First-principles data

Q: What does r2SCAN give for GaN (P63mc) with Cl on 1.39% of the N sites (6.1×10²⁰ cm⁻³) (periodic array of neutral dopants, at the undoped r2SCAN lattice, no spin-orbit coupling) (remark: the same calculation in HSE06 missed its lab check)?
A: The c-axis electron conductivity mass of the pristine host under equivalent rigid-band n-type doping is 0.429 m0 and the optical effective mass perpendicular to the c axis (undoped host, rigid bands, same electron concentration) is 0.482 m0.

Q: What does HSE06 on r²SCAN geometries give for R3m-phase InGaZnO$_{4}$ doped on the Zn site at B/(B + Zn) = 11.1 at.% (1.4×10²¹ B atoms/cm³) (crystalline, Ga and Zn in distinct layers, ordered neutral dopants, lattice constants fixed at pristine r2SCAN values, dopant site symmetry m, SOC neglected) (remark: this method missed its lab check; another form is close in energy, and other methods may prefer it)?
A: The c-axis electron conductivity mass of the pristine host under equivalent rigid-band n-type doping is 0.534 m0 and the optical effective mass perpendicular to the c axis (undoped host, rigid bands, same electron concentration) is 0.424 m0.

Q: What does LAK on r²SCAN geometries give for ZnO (space group P6_3mc) doped with 5.9×10²⁰ cm⁻³ of B replacing 1.39% of the Zn atoms (neutral dopants in a periodic supercell, undoped r2SCAN lattice parameters, without SOC) (remark: the same calculation in HSE06 missed its lab check)?
A: The c-axis electron conductivity mass of the pristine host under equivalent rigid-band n-type doping is 0.389 m0 and the optical effective mass perpendicular to the c axis (undoped host, rigid bands, same electron concentration) is 0.403 m0.

Task: estimate the LAK on r²SCAN geometries result for P-4m2 InAlP$_{2}$ with 6.8×10²⁰ Zn atoms/cm³ occupying 6.25% of the Al positions (ordered alloy supercell, periodic charge-neutral doping, pristine r2SCAN lattice constants, SOC not included) (remark: the same calculation in HSE06 missed its lab check).
Answer: hole optical effective mass along c from the rigid bands of the pristine host at equal carrier density 0.775 m0 and rigid-band basal-plane (⊥ c) hole optical mass of the dopant-free host at the same carrier concentration 0.668 m0

Task: estimate the HSE06 on r²SCAN geometries result for SnO$_{2}$ (tetragonal, P42/mnm) with 3.12% I occupancy of the O site (1.7×10²¹ cm⁻³) (neutral dopant superlattice, lattice fixed at the undoped r2SCAN value, C$_{s}$ site, without SOC) (remark: this method missed its lab check; the host is distorted throughout the cell; another form is close in energy, and other methods may prefer it).
Answer: c-axis electron conductivity mass of the pristine host under equivalent rigid-band n-type doping 0.376 m0 and optical effective mass perpendicular to the c axis (undoped host, rigid bands, same electron concentration) 0.463 m0

Q: What does HSE06 on r²SCAN geometries give for GaN:Cl (P63mc, [Cl] = 1.2×10²¹ cm⁻³, 2.78% of N sites) (neutral dopants in a periodic supercell, undoped r2SCAN lattice parameters, without SOC) (remark: this method missed its lab check)?
A: The c-axis electron conductivity mass of the pristine host under equivalent rigid-band n-type doping is 0.538 m0 and the optical effective mass perpendicular to the c axis (undoped host, rigid bands, same electron concentration) is 0.606 m0.

Q: What does LAK on r²SCAN geometries give for anatase TiO$_{2}$:Ta (I41/amd) with Ta_Ti on 1.56% of Ti sites, 4.6×10²⁰ cm⁻³ (neutral dopants in a periodic supercell, undoped r2SCAN lattice parameters, without SOC) (remark: the same calculation in HSE06 missed its lab check)?
A: The c-axis electron conductivity mass of the pristine host under equivalent rigid-band n-type doping is 5.13 m0 and the optical effective mass perpendicular to the c axis (undoped host, rigid bands, same electron concentration) is 0.563 m0.

Q: What does r2SCAN give for ZnO:As (P63mc, [As] = 2.6×10²¹ cm⁻³, 6.25% of Zn sites) (neutral dopant superlattice, lattice fixed at the undoped r2SCAN value, C$_{s}$ site, without SOC) (remark: the same calculation in HSE06 missed its lab check)?
A: The c-axis electron conductivity mass of the pristine host under equivalent rigid-band n-type doping is 0.570 m0 and the optical effective mass perpendicular to the c axis (undoped host, rigid bands, same electron concentration) is 0.592 m0.

Q: What does LAK on r²SCAN geometries give for InAlP2 (P-4m2) with Zn on 3.12% of the Al sites (3.4×10²⁰ cm⁻³) (ordered alloy, periodic array of neutral dopants, at the undoped r2SCAN lattice, no spin-orbit coupling) (remark: the same calculation in HSE06 missed its lab check)?
A: The hole optical effective mass along c from the rigid bands of the pristine host at equal carrier density is 0.749 m0 and the rigid-band basal-plane (⊥ c) hole optical mass of the dopant-free host at the same carrier concentration is 0.591 m0.

Task: estimate the TASK on r²SCAN geometries result for InN (space group P6_3mc) doped with 4.5×10²⁰ cm⁻³ of Ge replacing 1.39% of the In atoms (neutral dopants in a periodic supercell, undoped r2SCAN lattice parameters, without SOC) (remark: the same calculation in HSE06 missed its lab check).
Answer: c-axis electron conductivity mass of the pristine host under equivalent rigid-band n-type doping 0.288 m0 and optical effective mass perpendicular to the c axis (undoped host, rigid bands, same electron concentration) 0.318 m0

Q: What does LAK on r²SCAN geometries give for P-4m2 Si$_{3}$Ge with 3.8×10²⁰ B atoms/cm³ occupying 1.04% of the Si positions (ordered alloy, q = 0 dopants in a periodic supercell, 4 Si first neighbours, undoped-host r2SCAN lattice parameters, -42m site symmetry, scalar-relativistic) (remark: the same calculation in HSE06 missed its lab check; another form is close in energy, and other methods may prefer it)?
A: The hole optical effective mass along c from the rigid bands of the pristine host at equal carrier density is 0.338 m0 and the rigid-band basal-plane (⊥ c) hole optical mass of the dopant-free host at the same carrier concentration is 0.341 m0.

Task: estimate the r2SCAN result for P-4m2 GaAlAs$_{2}$ doped with 1.4×10²¹ cm⁻³ Si (12.5% of the Ga sites) (ordered alloy supercell, periodic charge-neutral doping, pristine r2SCAN lattice constants, SOC not included) (remark: the same calculation in HSE06 missed its lab check).
Answer: c-axis electron conductivity mass of the pristine host under equivalent rigid-band n-type doping 0.409 m0 and optical effective mass perpendicular to the c axis (undoped host, rigid bands, same electron concentration) 0.348 m0

Task: estimate the TASK on r²SCAN geometries result for wurtzite CdSe (P6₃mc) in which 1.39% of the Se sites hold Cl, a dopant density of 2.4×10²⁰ cm⁻³ (periodically arranged neutral impurities, cell dimensions from r2SCAN+rVV10 for the undoped crystal, no spin-orbit interaction) (remark: the same calculation in HSE06 missed its lab check).
Answer: c-axis electron conductivity mass of the pristine host under equivalent rigid-band n-type doping 0.252 m0 and optical effective mass perpendicular to the c axis (undoped host, rigid bands, same electron concentration) 0.288 m0

Task: estimate the HSE06 on r²SCAN geometries result for AlN (P63mc) with O on 2.78% of the N sites (1.3×10²¹ cm⁻³) (periodic array of neutral dopants, at the undoped r2SCAN lattice, no spin-orbit coupling) (remark: this method missed its lab check).
Answer: c-axis electron conductivity mass of the pristine host under equivalent rigid-band n-type doping 0.429 m0 and optical effective mass perpendicular to the c axis (undoped host, rigid bands, same electron concentration) 0.507 m0

Task: estimate the r2SCAN result for R3m-phase InGaZnO$_{4}$ doped on the In site at Te/(Te + In) = 11.1 at.% (1.4×10²¹ Te atoms/cm³) (crystalline, Ga and Zn in distinct layers, ordered neutral dopants, lattice constants fixed at pristine r2SCAN values, dopant site symmetry m, SOC neglected) (remark: the same calculation in HSE06 missed its lab check; another form is close in energy, and other methods may prefer it).
Answer: c-axis electron conductivity mass of the pristine host under equivalent rigid-band n-type doping 0.519 m0 and optical effective mass perpendicular to the c axis (undoped host, rigid bands, same electron concentration) 0.444 m0

Q: What does r2SCAN give for P-4m2 Si$_{3}$Ge with 1.9×10²⁰ In atoms/cm³ occupying 0.521% of the Si positions (chemically ordered alloy, supercell of neutral dopants, mm2 dopant site with 2 Si and 2 Ge nearest neighbors, lattice constants from undoped r2SCAN, SOC not included) (remark: the same calculation in HSE06 missed its lab check; another form is close in energy, and other methods may prefer it)?
A: The hole optical effective mass along c from the rigid bands of the pristine host at equal carrier density is 0.312 m0 and the rigid-band basal-plane (⊥ c) hole optical mass of the dopant-free host at the same carrier concentration is 0.317 m0.

Task: estimate the TASK on r²SCAN geometries result for Zn$_{2}$SnO$_{4}$ (P$_{4122}$) with Ge at 3.12% of the Zn positions and a dopant density of 7.7×10^20 cm^-3 (periodically repeated neutral dopants, site with 6 O neighbors and point symmetry 2, r2SCAN lattice constants of the pristine host, no SOC) (remark: the same calculation in HSE06 missed its lab check; another form is close in energy, and other methods may prefer it).
Answer: c-axis electron conductivity mass of the pristine host under equivalent rigid-band n-type doping 0.482 m0 and optical effective mass perpendicular to the c axis (undoped host, rigid bands, same electron concentration) 0.489 m0

Q: What does TASK on r²SCAN geometries give for the R3m phase of InGaZnO$_{4}$ with fluorine impurities occupying 1% of the oxygen lattice sites (4.9×10²⁰ per cm³) (Ga and Zn separated into different layers, periodic neutral dopants, 1Ga+3Zn neighbor site, undoped r2SCAN lattice parameters, site sym. 3m, w/o SOC) (remark: the same calculation in HSE06 missed its lab check; another form is close in energy, and other methods may prefer it)?
A: The c-axis electron conductivity mass of the pristine host under equivalent rigid-band n-type doping is 0.376 m0 and the optical effective mass perpendicular to the c axis (undoped host, rigid bands, same electron concentration) is 0.366 m0.

Q: What does r2SCAN give for wurtzite CdSe (P63mc) with Br on 2.78% of the Se sites (4.9×10²⁰ cm⁻³) (periodic array of neutral dopants, at the undoped r2SCAN+rVV10 lattice, no spin-orbit coupling) (remark: the same calculation in HSE06 missed its lab check)?
A: The c-axis electron conductivity mass of the pristine host under equivalent rigid-band n-type doping is 0.311 m0 and the optical effective mass perpendicular to the c axis (undoped host, rigid bands, same electron concentration) is 0.345 m0.

Q: What does TASK on r²SCAN+rVV10 geometries give for γ-InSe (R3m) with 3.12 at.% of the In sublattice occupied by Si (5.3×10^20 cm^-3) (bulk, supercell with neutral dopants, site next to 3 Se and 1 In in the upper (+z) half-layer, fixed undoped r2SCAN+rVV10 lattice, Wyckoff site symmetry 3m, spin-orbit coupling omitted) (remark: the same calculation in HSE06 missed its lab check; another form is close in energy, and other methods may prefer it)?
A: The c-axis electron conductivity mass of the pristine host under equivalent rigid-band n-type doping is 0.389 m0 and the optical effective mass perpendicular to the c axis (undoped host, rigid bands, same electron concentration) is 0.402 m0.

Task: estimate the HSE06 on r²SCAN geometries result for R3m-phase InGaZnO$_{4}$ doped on the Zn site at Sb/(Sb + Zn) = 25 at.% (3.1×10²¹ Sb atoms/cm³) (crystal with Ga and Zn in separate layers, neutral periodic doping, lattice not relaxed after doping (undoped r2SCAN), site symmetry 1, without SOC) (remark: this method missed its lab check; the host is distorted throughout the cell; another form is close in energy, and other methods may prefer it).
Answer: c-axis electron conductivity mass of the pristine host under equivalent rigid-band n-type doping 1.05 m0 and optical effective mass perpendicular to the c axis (undoped host, rigid bands, same electron concentration) 0.532 m0